Simulation summary

At the HSE06 on r²SCAN+rVV10 geometries level, few-layer WS2 (N = 4) stacked as AbA–BaB–AcA–CaC (sites lettered from the bottom, anions in capitals) (remark: not checked against measurements) shows a zone-center VBM energy with the top-side vacuum level set to zero of -5.581 eV, a share of the VBM partial charge density in layer 1 from the bottom of 7 %, a share of the VBM partial charge density in layer 2 from the bottom of 34 %, a share of the VBM partial charge density in layer 3 from the bottom of 45 %, a share of the VBM partial charge density in layer 4 from the bottom of 13 % and an E_CBM at K w.r.t. the vacuum above the top surface of -3.854 eV.

According to LDA, an antiparallel bilayer of MoS2 in AbA CbC stacking (sites lettered from the bottom, anions in capitals) (remark: not checked against measurements) has an E_VBM − E_vac (top side) of -5.692 eV and an energy of the conduction band bottom with the top-side vacuum level set to zero of -4.411 eV.